First-principles data

1. amorphous HfO2 surface with OH at an areal density of 6.7 nm⁻², surface Hf atom (bonded to 6 O, and to I of the adsorbate; 3.1 Å below the adsorbate-free surface's top heavy atom) beside intact adsorbed HfI4, coverage 0.84 × 10¹⁴ cm⁻²: PBEsol ΔSCF on r²SCAN+rVV10 geometries (remark: its lab check passed, but had no case like this; one small patch, and a learned potential made the glass; its calibration, in a metal, may not carry over; less sure for a transition metal in a compound) Hf 4f7/2 binding energy (referenced to the vacuum level of the adsorbate-free surface, calibrated to one measured line) 20.53 eV